Simulation summary

[PBEsol ΔSCF on r2SCAN+rVV10 geometries] bare MgO(100) surface, surface Mg atom (bonded to 5 O, and to O of the adsorbate; 0.1 Å above the adsorbate-free surface's top heavy atom) beside intact adsorbed iPrOH, coverage 0.71 × 10¹⁴ cm⁻² (remark: its calibration, in a metal, may not carry over): Mg 2p3/2 binding energy (referenced to the vacuum level of the adsorbate-free surface, calibrated to one measured line) = 53.54 eV